DFT results

Formula; Case; Method; Remark; Result
a shorted capacitor of polar (Pca21) Hf0.5Zr0.5O2 (001) between W(110) electrodes; 8 cation planes thick, ordered alloy, bcc W strained to fit the film, abrupt single-domain model, polarization counted from cubic fluorite, with 1/6 O added for each outermost cation at its top interface, polarized away from the top interface; PBEsol on r2SCAN+rVV10 geometries; not checked against measurements; out-of-plane E-field in the film (negative if depolarizing) 1.5 MV/cm
ferroelectric Pca2_1 Hf₀.₅Zr₀.₅O₂(001) film sandwiched between C-terminated TiC(111) electrodes under short-circuit conditions; 8 cation planes thick, ordered alloy, rock-salt TiC strained to fit the film, single domain, polarization counted from cubic fluorite; LDA on r2SCAN+rVV10 geometries; "not checked against measurements; an electrode reconstructed; an interface reacted"; out-of-plane E-field in the film (negative if depolarizing) 1.1 MV/cm
MFM capacitor at V = 0 (film: Pca21 Hf₀.₅Zr₀.₅O₂ (111), both electrodes: Ru (0001)); 8 cation planes thick, ordered alloy, hcp Ru strained to fit the film, abrupt single-domain model, polarization counted from cubic fluorite; RPBE on r2SCAN+rVV10 geometries; not checked against measurements; out-of-plane E-field in the film (negative if depolarizing) 1.0 MV/cm
Mo(110)/Hf₀.₅Zr₀.₅O₂(100)/Mo(110) heterostructure in short circuit with Hf₀.₅Zr₀.₅O₂ in the P42/nmc phase; 8 cation planes thick, ordered alloy, clamped to the polar phase's lattice, pseudocubic indices, fourfold axis in the plane along the polar phase's long axis, bcc Mo strained to fit the film, abrupt single-domain model; RPBE on r2SCAN+rVV10 geometries; not checked against measurements; through-thickness electric field in the film (absolute value) 0.1 MV/cm
W(110)/wz-Al₀.₆₇Sc₀.₃₃N(0001)/W(110) heterostructure under short-circuit conditions; 8 cation planes thick, ordered alloy with zigzag chains of the rarer cation, bcc W strained to fit the film, abrupt single-domain model; r2SCAN+rVV10; not checked against measurements; out-of-plane E-field in the film (negative if depolarizing) 2.9 MV/cm
a shorted capacitor of wurtzite Al0.67Sc0.33N (0001) between SrO-ended SrMoO3(001) electrodes; 8 cation planes thick, ordered alloy with zigzag chains of the rarer cation, cubic perovskite SrMoO3 strained to fit the film, abrupt single-domain model; RPBE on r2SCAN+rVV10 geometries; "not checked against measurements; an electrode reconstructed; sensitive to spin; carriers spilled into the film in r2SCAN+rVV10, so barriers and fields reflect a pinned band edge, not the interface"; out-of-plane E-field in the film (negative if depolarizing) -14.7 MV/cm
short-circuited Ru/wz-AlN/Ru heterostructure with all layers (0001)-oriented; 10 cation planes thick, hcp Ru strained to fit the film, abrupt single-domain model; TASK on r2SCAN+rVV10 geometries; "not checked against measurements; sensitive to the k-mesh"; out-of-plane E-field in the film (negative if depolarizing) 0.7 MV/cm
capacitor at V = 0 (film: wurtzite GaN (0001), both electrodes: IrO₂ (101) with O termination); 8 cation planes thick, rutile IrO2 strained to fit the film, single domain; LDA on r2SCAN+rVV10 geometries; "not checked against measurements; the electrode is strained by up to 5.6%; an interface reacted"; out-of-plane E-field in the film (negative if depolarizing) 3.3 MV/cm
a shorted capacitor of wurtzite AlN (0001) between Al-ended NiAl(001) electrodes; 8 cation planes thick, CsCl-type NiAl strained to fit the film, abrupt single-domain model; PBEsol on r2SCAN+rVV10 geometries; "not checked against measurements; the electrode is strained by up to 6.0%"; out-of-plane E-field in the film (negative if depolarizing) 4.9 MV/cm
ferroelectric Pca2_1 Hf₀.₅Zr₀.₅O₂(001) film sandwiched between Ta-terminated TaC(111) electrodes under short-circuit conditions; 8 cation planes thick, ordered alloy, rock-salt TaC strained to fit the film, abrupt single-domain model, polarization counted from cubic fluorite; TASK on r2SCAN+rVV10 geometries; not checked against measurements; out-of-plane E-field in the film (negative if depolarizing) 3.6 MV/cm
short-circuited W(110)/ZrO₂(001)/W(110) capacitor with a monoclinic (P21/c) film; 8 cation planes thick, clamped to the polar phase's lattice, twofold axis a along the polar phase's long axis, bcc W strained to fit the film, abrupt single-domain model; RPBE on r2SCAN+rVV10 geometries; not checked against measurements; through-thickness electric field in the film (absolute value) 0.0 MV/cm
w-Al₀.₆₇Sc₀.₃₃N(0001) capacitor with SrO-terminated SrNbO₃(001) electrodes under short-circuit boundary conditions; 8 cation planes thick, ordered alloy with zigzag chains of the rarer cation, cubic perovskite SrNbO3 strained to fit the film, abrupt single-domain model; TASK on r2SCAN+rVV10 geometries; "not checked against measurements; an electrode reconstructed; carriers spilled into the film in r2SCAN+rVV10, so barriers and fields reflect a pinned band edge, not the interface"; out-of-plane E-field in the film (negative if depolarizing) -16.1 MV/cm
shorted PbTiO₃ FeCAP (P4mm phase, (001) orientation) with RuO₂-terminated SrRuO₃(001) on both sides; 9 cation planes thick, ending in PbO, cubic perovskite SrRuO3 strained to fit the film, abrupt single-domain model; TASK on r2SCAN+rVV10 geometries; "not checked against measurements; the film is so thin that its interfaces distort its middle"; out-of-plane E-field in the film (negative if depolarizing) -4.2 MV/cm
ferroelectric Pca2_1 Hf₀.₅Zr₀.₅O₂(001) film sandwiched between Ti-terminated TiN(111) electrodes under short-circuit conditions; 8 cation planes thick, ordered alloy, rock-salt TiN strained to fit the film, abrupt single-domain model, polarization counted from cubic fluorite, with 1/6 O added for each outermost cation at its top interface, polarized toward the top interface; r2SCAN+rVV10; "not checked against measurements; sensitive to spin"; out-of-plane E-field in the film (negative if depolarizing) -0.2 MV/cm
shorted capacitor of wurtzite Al0.67Sc0.33N (0001) on Ti-ended TiN(111) and under Ru(0001); 8 cation planes thick, ordered alloy with zigzag chains of the rarer cation, rock-salt TiN and hcp Ru strained to fit the film, abrupt single-domain model, polarized away from the top interface; r2SCAN+rVV10; "not checked against measurements; the bottom electrode is strained by up to 5.6%"; out-of-plane E-field in the film (negative if depolarizing) 0.6 MV/cm
short-circuited Cr/PbTiO₃/Cr heterostructure (tetragonal P4mm film, all layers (001)-oriented); 17 cation planes thick, ending in PbO, bcc Cr strained to fit the film, abrupt single-domain model; PBEsol on r2SCAN+rVV10 geometries; "not checked against measurements; carriers spilled into the film in r2SCAN+rVV10, so barriers and fields reflect a pinned band edge, not the interface"; out-of-plane E-field in the film (negative if depolarizing) 0.5 MV/cm